Task: estimate the DFT (r2SCAN) result for Gd2YIrAu2In3 in No. 38.
Answer: N_5p(E_F) of In in states/(eV·In atom) 0.54